Computed values

1. Ba3Pd (Cmcm): r2SCAN+rVV10 nearest neighbours (Ba–Pd) 3.11 Å
2. rhombohedral Ba2AuSi (#160): r2SCAN+rVV10 nearest neighbours (Au–Si) 2.60 Å, nearest neighbours (Ba–Si) 3.37 Å, nearest neighbours (Ba–Au) 3.38 Å
3. cubic La3Sn (#221): r²SCAN nearest neighbours (La–La) 3.57 Å, nearest neighbours (La–Sn) 3.57 Å
4. orthorhombic HfNb2C2 (#71): r²SCAN nearest neighbours (Nb–C) 2.18 Å, nearest neighbours (Hf–C) 2.29 Å
5. monoclinic In3GaN4 (#8): r²SCAN nearest neighbours (Ga–N) 1.97 Å, nearest neighbours (In–N) 2.11 Å
6. 1T-platinum disulphide (#164): r2SCAN+rVV10 nearest neighbours (Pt–S) 2.39 Å
7. monoclinic PdCrTe4 (#10): r2SCAN+rVV10 nearest neighbours (Pd–Te) 2.68 Å, nearest neighbours (Cr–Te) 2.69 Å
8. monoclinic La5B2N6 (#12): r²SCAN nearest neighbours (B–N) 1.47 Å, nearest neighbours (La–N) 2.49 Å